Calculated properties

According to rev-vdW-DF2, interstitial C beneath the TiN(100) surface (1.4 C atoms/nm², lowest-energy site 2.15–4.3 Å below the surface) (remark: this method missed its lab check on pure metals; a host atom moved far off its site; reference state: run without spin, though it may be magnetic) has a ΔE vs. C(ads) of 2.59 eV.